1. the gas-phase dissociation SiFCl2⁻ → SiCl2 + F⁻: ωB97M-V//ωB97X-D3(BJ) (remark: not checked against measurements) D(0 K) 4.05 eV
2. F_O defect in melt-quenched amorphous InGaZnO₄ (quench rate: 3 K/ps), O site with Ga, Zn and In neighbors at 1.87, 2.06 and 2.12 Å in the pristine host, Fermi level at the CBM, relative to ½F₂ and ½O₂: DD-PBE0 (remark: a learned potential made the glass; not checked against measurements; one site in one model) formation energy at charge -1 0.04 eV
3. (1̄11)-oriented monoclinic HfO₂ after surface hydroxylation (2.3 × 10¹⁴ terminal and 2.3 × 10¹⁴ bridging OH groups/cm²), C atom (bonded to 2 H, C and Al; C-C 1.54 Å, C-Al 2.01 Å) of intact adsorbed AlEt3, 0.76 nm⁻² coverage: PBEsol ΔSCF on r2SCAN+rVV10 geometries (remark: its lab check passed, but had no case like this; a bond of the surface opens) binding energy Eb of the carbon 1s level with respect to the vacuum level of the surface without adsorbates (calibrated to one measured line) 288.23 eV
4. [MoF₂(OH)₃(H₂O)]⁻ anion in water, distorted octahedral, triplet: B3LYP-D4/C-PCM with no outer waters maximum harmonic vibrational wavenumber 3830 1/cm
5. binding of the NO₃⁻ anion to [Cu(H₂O)₆]²⁺ yielding [Cu(NO₃)(H₂O)₅]⁺ + H₂O in water, ligand, in any protonation state: nitrate: LC-ωPBE-D3(BJ)/SMD//B3LYP-D4 with no outer waters (remark: the same calculation in ωB97M-V/SMD missed its lab check; the method's mean absolute error on like measurements is 8.8 log units) log K for binding at 25 °C 1.8
6. diamond cubic elemental silicon, Re interstitial, charge -1, spin 1, about Td symmetry, nucleus: Si with 4 Si at 2.31 to 2.35 Å, 4.76 Å from the atom with the most spin, mean of 4 alike: hybrid DFT (HSE06) (remark: sensitive to the k-mesh; the isotropic part lacks core polarization) ²⁹Si principal hyperfine coupling constant (smallest in magnitude) 7.05 MHz, ²⁹Si A-tensor principal component of second-largest magnitude 7.05 MHz, ²⁹Si HF tensor principal value Aii (largest in magnitude) 8.20 MHz
7. amorphous In-Zn-O with In:Zn = 5:1, O atom (of a hydroxyl; neighbours In at 2.17 Å (which has 6 O), In at 2.17 Å (5 O), In at 2.18 Å (5 O); H at 1.048 Å; 1.05 Å from the defect) at interstitial H (charge -1; as a hydroxyl; nearest metals In at 2.7 Å, In at 2.8 Å, In at 2.8 Å, In at 2.8 Å and In at 2.9 Å): HSE06 on r2SCAN geometries (remark: such values missed their lab check; a learned potential made the glass; metals trap two of the electrons, and in HSE06 such forms are almost never as stable as charge +1; includes a lasting rearrangement of the glass) nuclear quadrupole coupling constant C_Q of ¹⁷O -1.98 MHz, η (EFG) 0.43
8. amorphous In-Ga oxide (In:Ga = 2:1), O atom (neighbours Ga at 1.87 Å (which has 4 O), Ga at 1.88 Å (4 O), In at 2.15 Å (5 O); 1.97 Å from the defect) at an O vacancy (charge 0; the missing O was bonded to 3 In and 1 Ga; nearest metals In at 1.7 Å, In at 2.0 Å, Ga at 2.2 Å, In at 2.7 Å and Ga at 3.3 Å): HSE06 ΔSCF on r2SCAN geometries (remark: not checked against measurements; a learned potential made the glass; includes a lasting rearrangement of the glass) O 1s XPS binding energy shift vs. the mean over O atoms in the defect-free film 0.89 eV
9. the gas-phase reaction TiBr(NMe2)3 → TiBr(NMe2)2 + NMe2: PBE0-D3(BJ) Ti-N bond distance to the departing ligand in the reactant complex 1.870 Å, total Wiberg-Mayer bond order to the leaving ligand 1.06, relaxed force constant of the dissociating bond 337 N/m, q_Bader(LG), reactant (LG = leaving group) -0.46 e, electronic dissociation energy to unrelaxed fragments 357 kJ mol⁻¹
10. rutile TiO2 (space group P42/mnm), F on O's site, charge 0, spin 1/2, about Cs symmetry, nucleus: Ti with 6 O at 1.88 to 2.01 Å, 2.84 Å from the atom with the most spin: DD-PBE0 on HSE06 geometries N↑ − N↓ in the atom's Voronoi cell 0.148 electrons
11. individual Cu atom on free-standing graphene with a pore-6 defect (six atoms of one ring removed) and 6 N substitutionals on the rim sites: r2SCAN+rVV10 (remark: not checked against measurements; the atom falls into the opening, which then holds it; leaving the opening costs more) barrier to cross the sheet from its landing position 0.00 eV
12. gaseous CFClBr2, name: dibromochlorofluoromethane: ωB97X-D3(BJ) Hirshfeld charge of the carbon atom 0.07 e, Hirshfeld charge of the fluorine atom -0.07 e, Hirshfeld charge of the chlorine atom -0.01 e, partial charge per Br atom (Hirshfeld) 0.00 e